Computed values

Formula & Case & Functional & Remark & Result \\
\hline
decomposition of adsorbed (CH3)2NNH2 to adsorbed N(CH3)2 and adsorbed NH2 on the Mo(110) surface & - & RPBE//rev-vdW-DF2 & not checked against measurements & reaction energy with each species adsorbed separately -2.22 eV \\
gas-phase dissociative electron attachment e⁻ + BuPO3H2 → nBu⁻ + PO(OH)2 & parent molecule: butylphosphonic acid & B2GP-PLYP-D3(BJ)//ωB97X-D3(BJ) & not checked against measurements & thermochemical onset at 0 K 3.95 eV \\